Computed values

InGaSb2Se2 [#6]; DSH; calculated bandgap 1.62 eV